Hf6ZrTiRh4 (space group I4mm) | r2SCAN | volume 18 Å³ per atom
In5P3Sb2 (space group Imm2) | PBEsol | volume 29 Å³ per atom
CaIrAl3 (space group I4mm) | r2SCAN | formation energy from the elements -0.6 eV atom⁻¹
Rb3BAs2 (space group C2/c, monoclinic), at 1.5 GPa | PBEsol0 (remark: without LO-TO splitting) | highest phonon wavenumber at q = 0 (without LO–TO splitting) 1027 cm⁻¹
CoIr5 (space group P4/mmm, tetragonal) | MACE-MPA-0 (machine-learned potential) | C44 227.5 GPa | Hill-averaged Poisson ratio 0.265 | speed of sound (longitudinal, polycrystalline) 5.566 km s⁻¹ | transverse elastic wave velocity in the polycrystal 3.150 km s⁻¹ | Debye temperature ΘD from the average sound velocity 433.4 K
Pb3Zn2S2Te3 (space group Cm) | PBEsol | incompressibility 25 GPa
SnS2 (space group R-3m) | rVV10 | volume 24 Å³ per atom
Cr2RhAu5 (space group I4/mmm, tetragonal) | PET-OMat-S (machine-learned potential) (remark: without LO-TO splitting) | highest phonon wavenumber at q = 0 (without LO–TO splitting) 195 cm⁻¹
ReFeB2 (space group Amm2), on the lattice of MnFeB2 | PBEsol | lowest zone-center optical phonon frequency (negative if imaginary) 229.9 cm⁻¹
MgHgS2 (space group P-4m2, tetragonal), -3% [100] uniaxial strain | WC | energy relative to the unstrained structure 3.351 meV per atom | uniaxial tensile stress (negative in compression) -1.439 GPa
CoRh4Ti5 (space group P4/mmm, tetragonal) | PET-OMat-S (machine-learned potential) | volume 15 Å³ per atom
gold monosulfide (space group C2/m, monoclinic), -2.25% (100) biaxial strain | MS1 | calculated energy gap 1.0 eV
In5As2Sb3 (space group I-4m2, tetragonal) | r2SCAN | formation energy from the elements -0.3 eV atom⁻¹
double perovskite Ba2ErBiO6, lattice parameters set to Ba2ErSbO6 values | sX-LDA (remark: doubtful: the run may have ended in a false, metastable or unconverged electronic or spin state) | magnetic moment 0.3 μ_B/atom
Mg3ZnO4 (space group Pmmm), -2.4% biaxial strain in the (001) plane | r2SCAN | average lattice thermal conductivity at 300 K 26.55 W/m·K | lattice thermal conductivity (κxx + κyy + κzz)/3 at 300 K with one isotope per element 27.85 W/m·K
SrAgIBr5 (space group P1, triclinic) | LDA | density of electronic states g(E) within roughly 0.4 eV on either side of the Fermi level 0.389 states/eV per atom | mixing energy relative to SrAgBr6 and SrAgI6 in the P-1 structure 27.04 meV per atom